Computed values

At the PBE0-D3(BJ)//ωB97M-V level, the gas-phase reaction La(NMe2)3 + H2O → La(NMe2)2(OH) + HNMe2 (remark: not checked against measurements; the saddle lies below the separated products; the reactants first form a complex; a lower saddle may have been missed; the barrier from the reactants' complex may be much higher) shows an enthalpy of activation, ΔH‡, at T = 298 K for a single step, with separated reactants as the zero of enthalpy of -77.0 kJ/mol. At the PBE0-D3(BJ)//ωB97X-D3(BJ) level, the gas-phase silylation Si(OCH3)4 + SiH4 → CH3OSi(OCH3)(SiH3)OCH3 + CH3OH (remark: not checked against measurements) shows an enthalpy barrier at 298 K with respect to the free reactants on the singlet potential energy surface of 233.8 kJ/mol. At the ωB97M(2)//PBE0-D3(BJ) level, the gas-phase reaction Hf(NMe2)3(OEt) → Hf(NMe2)3(OH) + C2H4 (remark: not checked against measurements) shows a Δ‡H at 298 K (one step) of 276.6 kJ/mol. According to r2SCAN-D4//ωB97X-D3(BJ), the gas-phase abstraction pathway from MoCl5 + CH3 to MoCl4 + CH3Cl (remark: the same calculation in ωB97M-V missed its lab check on activation energies) has a TS enthalpy relative to isolated reactants (triplet surface, T = 298 K) of 4.0 kJ/mol. At the ωB97M-V//ωB97X-D3(BJ) level, the gas-phase oxidative addition Ru(Me-amd)2(CO) + NH3 → RuH(Me-amd)2(NH2)(CO) (Me-amd: N,N'-dimethylacetamidinate) (remark: this method missed its lab check on activation energies) shows an enthalpy barrier at 298 K with respect to the free reactants on the singlet potential energy surface of 89.0 kJ/mol. At the PW6B95-D3(BJ)//ωB97X-D3(BJ) level, the gas-phase reaction between In(CH3)3 and atomic Cl yielding In(CH2)(CH3)2 and HCl by abstraction (remark: the same calculation in ωB97M-V missed its lab check on activation energies; the saddle lies below the separated products) shows an enthalpy barrier at 298 K with respect to the free reactants on the doublet potential energy surface of -33.2 kJ/mol. According to r2SCAN+rVV10//PBE0-D3(BJ), the gas-phase reaction SiI3OCH3 → SiIOCH3 + I2 (remark: the same calculation in ωB97M-V missed its lab check on main-group barriers; the saddle lies below the separated products) has a one-step enthalpy of activation, 298 K of 265.0 kJ/mol. At the ωB97M(2)//PBE0-D3(BJ) level, the gas-phase reaction AlH2Cp → AlH + CpH (remark: the same calculation in ωB97M-V missed its lab check on main-group barriers; a bond opens before this saddle, over an unknown barrier) shows a one-step enthalpy of activation, 298 K of 214.0 kJ/mol. At the ωB97M-V//PBE0-D3(BJ) level, the gas-phase reaction Ge(NEt2)2 → Ge(NHEt)(NEt2) + C2H4 (remark: not checked against measurements) shows a Δ‡H at 298 K (one step) of 266.0 kJ/mol, a Gibbs free energy of activation at 298 K and 1 bar (one step) of 266 kJ/mol, a Gibbs free energy of activation at 500 K and 1 bar (one step) of 266 kJ/mol and a Gibbs free energy of activation at 700 K and 1 bar (one step) of 266 kJ/mol. At the ωB97M(2)//PBE0-D3(BJ) level, the gas-phase reaction Al(CH3)ClF → AlF + CH3Cl (remark: the same calculation in ωB97M-V missed its lab check on main-group barriers; the program warned about an electronic state; a bond opens before this saddle, over an unknown barrier) shows a one-step enthalpy of activation, 298 K of 440.6 kJ/mol. At the ωB97M-V//ωB97X-D3(BJ) level, the gas-phase protolysis MoOCl4 + (CH3)2NNH2 → MoO(CH3N(CH3)NH)Cl3 + HCl (remark: this method missed its lab check on activation energies) shows an enthalpy barrier at 298 K with respect to the free reactants on the singlet potential energy surface of -56.8 kJ/mol. At the ωB97M-V//PBE0-D3(BJ) level, the gas-phase reaction Hf(NMe2)3(OMe) → HfH(NMe2)3 + HCHO (remark: not checked against measurements; the saddle lies below the separated products) shows a Δ‡H at 298 K (one step) of 233.5 kJ/mol, a Gibbs free energy of activation at 298 K and 1 bar (one step) of 238 kJ/mol, a Gibbs free energy of activation at 500 K and 1 bar (one step) of 239 kJ/mol and a Gibbs free energy of activation at 700 K and 1 bar (one step) of 238 kJ/mol. According to ωB97M-V, the gas-phase reaction AlCl3 + H2S → AlCl2(SH) + HCl (remark: not checked against measurements; the saddle lies below the separated products; the barrier from the reactants' complex may be much higher) has an enthalpy of activation, ΔH‡, at T = 298 K for a single step, with separated reactants as the zero of enthalpy of 14.4 kJ/mol, a one-step free-energy barrier at T = 298 K and p = 1 bar, measured from the isolated reactants of 56 kJ/mol, a one-step free-energy barrier at T = 500 K and p = 1 bar, measured from the isolated reactants of 85 kJ/mol, a one-step free-energy barrier at T = 700 K and p = 1 bar, measured from the isolated reactants of 114 kJ/mol and a single-step activation entropy from isolated reactants at T = 298 K, p = 1 bar of -140 J/(mol K). According to ωB97M-V//ωB97X-D3(BJ), the homogeneous gas reaction MoO2Cl2 + SiH4 → MoO(SiH3)(OH)Cl2 (addition route) (remark: not checked against measurements) has an enthalpy barrier at 298 K with respect to the free reactants on the singlet potential energy surface of 176.0 kJ/mol. According to PBE0-D3(BJ), the gas-phase reaction Mo(iPrCp)2H2 + NH3 → Mo(iPrCp)2H(NH2) + H2 (remark: not checked against measurements; the barrier from the reactants' complex may be much higher) has an enthalpy of activation, ΔH‡, at T = 298 K for a single step, with separated reactants as the zero of enthalpy of 257.9 kJ/mol and a single-step activation entropy from isolated reactants at T = 298 K, p = 1 bar of -150 J/(mol K). At the PW6B95-D3(BJ)//ωB97X-D3(BJ) level, the gas-phase abstraction SiHCl3 + H → SiHCl2 + HCl (remark: the same calculation in ωB97M-V missed its lab check on activation energies) shows an enthalpy barrier at 298 K with respect to the free reactants on the doublet potential energy surface of 59.7 kJ/mol. At the PBE0-D3(BJ)//ωB97X-D3(BJ) level, the bimolecular gas-phase exchange MoO2Br2 + SiH2Cl2 → MoH(O)2Br + SiHBrCl2 (remark: not checked against measurements) shows an enthalpy barrier at 298 K with respect to the free reactants on the singlet potential energy surface of 93.1 kJ/mol. According to PBE0-D3(BJ)//ωB97X-D3(BJ), Ru(dmbd)(CO)2(g) + H2O(g) → RuH(dmbd)(OH)(CO)2(g) (oxidative addition) (dmbd: 2,3-dimethylbutadiene) (remark: the same calculation in ωB97M-V missed its lab check on activation energies; part of the path wasn't followed, so the barrier may be higher) has an enthalpy barrier at 298 K with respect to the free reactants on the singlet potential energy surface of 96.8 kJ/mol. At the r2SCAN-D4//PBE0-D3(BJ) level, the gas-phase reaction SiH3OCH(CH2N(CH3)2)(CH3) → CH3N(CH3)CH2C(CH3)O + SiH4 (remark: the same calculation in ωB97M-V missed its lab check on main-group barriers) shows a one-step enthalpy of activation, 298 K of 234.1 kJ/mol. At the ωB97M(2)//PBE0-D3(BJ) level, the gas-phase reaction SiMe3(NMe2) + HF → SiMe3F + HNMe2 (remark: not checked against measurements; the barrier from the reactants' complex may be much higher) shows an enthalpy of activation, ΔH‡, at T = 298 K for a single step, with separated reactants as the zero of enthalpy of 11.2 kJ/mol. At the ωB97M-V//ωB97X-D3(BJ) level, the reaction SiH2I2(g) + Si2H6(g) → SiH3SiH2I(g) + SiH3I(g) (remark: not checked against measurements) shows an enthalpy barrier at 298 K with respect to the free reactants on the singlet potential energy surface of 216.6 kJ/mol. At the r2SCAN+rVV10//PBE0-D3(BJ) level, the gas-phase reaction Ru(dmpd)2 → Ru(CH3C(CH2)CHC(CH2)CH2) + Hdmpd (Hdmpd: 2,4-dimethyl-1,3-pentadiene, dmpd: 2,4-dimethylpentadienyl) (remark: the same calculation in ωB97M-V missed its lab check on main-group barriers; the saddle lies below the separated products) shows a one-step enthalpy of activation, 298 K of 238.8 kJ/mol. At the ωB97M(2)//PBE0-D3(BJ) level, the gas-phase reaction Al(CH3CH(CH2)CH3)2Cl → AlH(CH3CH(CH2)CH3)Cl + CH3C(CH2)CH3 (remark: the same calculation in ωB97M-V missed its lab check on main-group barriers) shows a one-step enthalpy of activation, 298 K of 115.9 kJ/mol. According to PBE0-D3(BJ), the gas-phase reaction SeH(NEtMe) → Se + HNEtMe (remark: not checked against measurements; the products need a change of spin) has a Δ‡H at 298 K (one step) of 133.1 kJ/mol and an entropy change from reactants to transition state at 298 K and 1 bar, one step of -4 J/(mol K). According to r2SCAN-D4//ωB97X-D3(BJ), the gas-phase reaction MoOF4 + Si(OH)2(OSiH3)2 → Mo(OSi(OH)(OSiH3)2)(OH)F4 (second reactant: a molecular model of a geminal silanol; surface modeled: silica) (remark: not checked against measurements) has an enthalpy barrier at 298 K with respect to the free reactants on the singlet potential energy surface of 58.0 kJ/mol. According to ωB97M-V//ωB97X-D3(BJ), the gas-phase reaction Hf(CH3O)(MeCp)2(CH3) + cyclo[CH2SiH2CH2SiH2] → Hf(CH2SiH2CH2SiH2CH3)(CH3O)(MeCp)2 (second reactant: a molecular model of a carbosilane ring of two Si; surface modeled: a low-k organosilicate) (remark: not checked against measurements; another of the model's groups binds in the highest saddle, which may lie too low) has an enthalpy barrier at 298 K with respect to the free reactants on the singlet potential energy surface of 170.1 kJ/mol. According to r2SCAN-D4//ωB97X-D3(BJ), the gas-phase reaction Ru(chd)(CO)2 + C6H5OH → RuH(OC6H5)(chd)(CO)2 (second reactant: a molecular model of a phenolic hydroxyl; surface modeled: an oxidised carbon mask, or a resist; chd: 1,3-cyclohexadiene) (remark: not checked against measurements) has an enthalpy barrier at 298 K with respect to the free reactants on the singlet potential energy surface of 66.3 kJ/mol. At the ωB97M(2)//PBE0-D3(BJ) level, the gas-phase reaction SiH3(OEt) → SiH4 + MeCHO (remark: not checked against measurements) shows a Δ‡H at 298 K (one step) of 296.1 kJ/mol. According to ωB97M-V//ωB97X-D3(BJ), the gas-phase protolysis MoO2Cl2 + CH3OH → MoO2(CH3O)Cl + HCl (remark: this method missed its lab check on activation energies) has an enthalpy barrier at 298 K with respect to the free reactants on the singlet potential energy surface of 26.7 kJ/mol. According to ωB97M(2)//PBE0-D3(BJ), the gas-phase reaction BMe2(NEt2) → BMe2(NHEt) + C2H4 (remark: not checked against measurements) has a Δ‡H at 298 K (one step) of 347.1 kJ/mol. According to PBE0-D3(BJ)//ωB97X-D3(BJ), the gas-phase reaction SiH3N(CH3)2 + HCl → SiH3Cl + HN(CH3)2 (remark: the same calculation in ωB97M-V missed its lab check on activation energies) has an enthalpy barrier at 298 K with respect to the free reactants on the singlet potential energy surface of -32.0 kJ/mol. At the PW6B95-D3(BJ)//ωB97X-D3(BJ) level, the gas-phase activation of NH3 by Rh(acac)(CO) to give the oxidative-addition product RhH(acac)(NH2)(CO) (acac: acetylacetonate) (remark: the same calculation in ωB97M-V missed its lab check on activation energies) shows an enthalpy barrier at 298 K with respect to the free reactants on the singlet potential energy surface of 5.1 kJ/mol.